{"formula": "bare Mo(110)", "case": "one impact of a neutral 50 eV Ar atom, incident at 55° from the normal, on a line that passes 1.28 Å from Mo at the top and 1.59 Å from Mo at the top, slab at 0 K", "xc": "r2SCAN molecular dynamics", "remark": "not checked against measurements; one trajectory, not a mean", "number of the slab's bonds left broken": 0.00}
{"formula": "rearranged amorphous Al2O3 with F", "case": "one impact of a neutral 15 eV Ar atom, 0° incidence, aimed 0.1 Å from the midpoint of the widest opening between the uppermost atoms, line of flight 0.39 Å from an Al atom lying 1.4 Å beneath the top and 1.55 Å from an O atom lying 0.9 Å beneath the top, T_slab = 0 K", "xc": "r2SCAN molecular dynamics", "remark": "not checked against measurements; one trajectory, not a mean; a learned potential made the glass", "number of the slab's bonds left broken": 0.00}
{"formula": "slab of Si0.5Ge0.5(100)-(2×1) with one Cl at each end of every surface dimer", "case": "one impact of a neutral 25 eV Ne atom, perpendicular incidence, target point 0.1 Å from the highest Si, line 0.64 Å from Cl lying 1.9 Å above the top and 0.10 Å from Si lying at the top, substrate at 0 K", "xc": "r2SCAN molecular dynamics", "remark": "not checked against measurements; one trajectory, not a mean", "number of the slab's bonds left broken (between the atoms that remain, after relaxing)": 3, "number of new bonds in the slab (between the atoms that remain, after relaxing)": 2}
{"formula": "Si(100)-(2×1), with one H on each dimer atom, after adding 2.5 HCl per nm²", "case": "one impact of a neutral 25 eV Ar atom, perpendicular impact, aimed 0.89 Å laterally from a H atom lying 0.8 Å beneath the top and 0.40 Å from a Si atom 2.1 Å beneath the top, 0 K slab", "xc": "RPBE molecular dynamics", "remark": "not checked against measurements; one trajectory, not a mean", "number of the slab's bonds left broken (between the atoms that remain, after relaxing)": 7, "number of new bonds in the slab (between the atoms that remain, after relaxing)": 8}
{"formula": "a-SiO2 (free OH areal density 1.4 nm⁻²)", "case": "one impact of a neutral 25 eV O atom, incident along the normal, aimed at a point 0.1 Å from the highest Si atom, on a line that passes 1.28 Å from O at the top and 1.96 Å from H 0.1 Å above the top, slab at 0 K", "xc": "PBEsol molecular dynamics", "remark": "not checked against measurements; one trajectory, not a mean; a learned potential made the glass", "number of the slab's bonds left broken (between the atoms that remain, after relaxing)": 0.00, "number of new bonds in the slab (between the atoms that remain, after relaxing)": 0.00}
{"formula": "monolayer of WS2", "case": "one impact of a neutral 5 eV Cl atom, incident along the normal, on a line that passes 0.49 Å from S at the top and 1.42 Å from W 1.6 Å below the top, slab at 0 K", "xc": "RPBE molecular dynamics", "remark": "not checked against measurements; one trajectory, not a mean", "number of the slab's bonds left broken": 0.00}
{"formula": "bare Pt(111) surface", "case": "one impact of a neutral 4 eV Xe atom, θi = 45° from the normal, impact parameters b1 = 0.89 Å and b2 = 1.11 Å (both top-layer Pt), Ts = 0 K", "xc": "RPBE molecular dynamics", "remark": "not checked against measurements; one trajectory, not a mean", "number of the slab's bonds left broken": 0.00}